Calculated properties

r2SCAN+rVV10 predicts that a top Co atom (originally bonded to 5 Cl) carrying 1 CH3CN on CoCl2(10-14) (1.49 nm² cell) has an atomic charge of Co from Bader analysis of 1.27 e, a summed ligand Bader charge of 0.06 e, an outward shift of the Co atom of 0.35 Å, a shortest surface bond of the Co atom of 2.36 Å and a remaining surface coordination of the Co atom, ligands excluded of 5.